r²SCAN+rVV10 run on AlN in the NaCl (B1) structure containing 25% gadolinium on the metal sites, σ = 0, single SQS configuration, Al36Gd12N48 finished: volume per cation site = 21.01 Å³
r²SCAN+rVV10 run on Pca2_1 Hf0.5Zr0.5O2:Mg with 3.12% Mg on the cation sublattice and 1.56% compensating plus 3.12% uncompensated V_O on the O sublattice, σ = 0, single SQS configuration, Zr16Hf15MgO61 finished: volume per cation site = 33.29 Å³, mean polar displacement of the anions from their fluorite sites = 0.270 Å
r²SCAN+rVV10 run on Ca-Si co-doped wurtzite AlN with 16.7% Ca and 16.7% Si on the cation sites, (0001) thin film under +3% biaxial strain, one quasirandom Al32Ca8Si8N48 supercell finished: volume per cation site = 23.09 Å³, c/a ratio = 1.517, mean internal parameter u = 0.3920, mean in-plane stress (positive if tensile) = 9.9 GPa
r²SCAN+rVV10 run on w-GaN:Sc with Sc at 8.33% of cation sites, Ga44Sc4N48 SQS (one configuration), (0001) film strained biaxially by 0%, homogeneous +P to -P or reverse switching through the layered hexagonal structure finished: volume per cation site (at the transition state) = 22.32 Å³, c/a ratio (at the transition state) = 1.565, computed band gap (at the transition state) = 2.44 eV
r²SCAN+rVV10 run on Pca21-phase ZrO2 doped with 12.5% La and 6.25% Ge (cation-site basis) and containing 3.12% compensating O vacancies (O-site basis), cell relaxed to zero stress, single Zr26La4Ge2O62 SQS, lowest-energy polarization inversion path found with no imposed uniformity, 32 f.u. (remark: the polar phase is strongly distorted; a more distorted form of the stress-free polar phase is lower) finished: volume per cation site (at the transition state) = 35.29 Å³, computed band gap (at the transition state) = 3.77 eV
r²SCAN+rVV10 run on Sr-doped polar orthorhombic HfO2 (Pca2₁) with Sr on 3.12% of cation sites and charge-compensating vacancies on 1.56% of O sites, (001) layer, -2% biaxial strain, one quasi-random Hf31SrO63 structure, lowest polarization-inversion path found with no constraint on the path, 32 formula units finished: volume per cation site (at the transition state) = 32.54 Å³, computed band gap (at the transition state) = 4.32 eV
r²SCAN+rVV10 run on Sc-doped polar orthorhombic Hf0.5Zr0.5O2 (Pca2₁) with Sc on 6.25% of cation sites and charge-compensating vacancies on 1.56% of O sites, (111) thin film under +3% biaxial strain, one quasirandom Hf15Zr15Sc2O63 supercell finished: volume per cation site = 34.60 Å³, mean polar displacement of the anions from their fluorite sites = 0.223 Å, mean in-plane stress (positive if tensile) = 8.2 GPa
r²SCAN+rVV10 run on tetragonal (P42/nmc) ZrO2 with Ga on 6.25% of the cation sites and compensating vacancies on 1.56% of the O sites, clamped to the polar phase's (111) plane at -3% biaxial strain, in its own lowest orientation, one quasi-random Zr30Ga2O63 cell (remark: the tetragonal cell is distorted, and is tetragonal only on average) finished: volume per cation site = 33.35 Å³, mean in-plane stress (positive if tensile) = -3.0 GPa
r²SCAN+rVV10 run on Pca21-phase HfO2 doped with 6.25% Al and 3.12% Ce (cation-site basis) and containing 1.56% compensating O vacancies (O-site basis), σ = 0, Hf29Al2CeO63 SQS (one configuration), homogeneous P reversal through P4_2/nmc (remark: the tetragonal structure is distorted) finished: volume per cation site (at the transition state) = 33.36 Å³, computed band gap (at the transition state) = 2.24 eV
r²SCAN+rVV10 run on antipolar Pbca-ZrO2 with 6.25% of the host cations replaced by silicon, coherent with the (001) plane of the polar phase at +2% biaxial strain, in its own most stable orientation, one SQS supercell (Zr30Si2O64) finished: volume per cation site = 34.39 Å³, mean in-plane stress (positive if tensile) = 7.3 GPa
r²SCAN+rVV10 run on GaN (wurtzite), Si content 12.5% of cation sites, compensating cation vacancies 4.17% of cation sites, stress-free, single Ga40Si6N48 special quasirandom structure, collective polarization reversal through the hexagonal-BN-like intermediate finished: volume per cation site (at the transition state) = 21.59 Å³, c/a ratio (at the transition state) = 1.447, computed band gap (at the transition state) = 2.00 eV
r²SCAN+rVV10 run on La-doped polar orthorhombic Hf0.5Zr0.5O2 (Pca2₁) with La on 6.25% of cation sites and charge-compensating vacancies on 1.56% of O sites, (111) layer, +3% biaxial strain, one quasi-random Hf15Zr15La2O63 structure, lowest polarization-inversion path found with no constraint on the path, 32 formula units finished: volume per cation site (at the transition state) = 35.06 Å³, computed band gap (at the transition state) = 3.94 eV
r²SCAN+rVV10 run on polar orthorhombic (Pca21) Hf0.5Zr0.5O2 with Er on 6.25% of the cation sites and compensating vacancies on 1.56% of the O sites, (001) film at -2% biaxial strain, one quasi-random Hf15Zr15Er2O63 cell finished: volume per cation site = 32.94 Å³, mean polar displacement of the anions from their fluorite sites = 0.285 Å, mean in-plane stress (positive if tensile) = -9.7 GPa
r²SCAN+rVV10 run on polar orthorhombic (Pca21) HfO2 with Sr on 6.25% of the cation sites and compensating vacancies on 3.12% of the O sites, with the dopants filling adjacent cation planes in turn, normal to the polar phase's b axis, stress-free, Hf30Sr2O62 cell, uniform polarization reversal with oxygen crossing the cation planes, through Pbcm finished: volume per cation site (at the transition state) = 33.10 Å³, computed band gap (at the transition state) = 3.14 eV
r²SCAN+rVV10 run on tetragonal (P42/nmc) ZrO2 doped with Ca on 3.12% of the cation sites, with compensating vacancies on 1.56% and uncompensated vacancies on 1.56% of the O sites, σ = 0, single SQS configuration, Zr31CaO62 finished: volume per cation site = 33.56 Å³
r²SCAN+rVV10 run on monoclinic Hf0.5Zr0.5O2, space group P21/c, doped with aluminum (12.5% of cation sites) and containing 3.12% compensating oxygen vacancies, coherent with the (111) plane of the polar phase at +2% biaxial strain, in its own most stable orientation, one SQS supercell (Hf14Zr14Al4O62) finished: volume per cation site = 33.03 Å³, mean in-plane stress (positive if tensile) = 0.3 GPa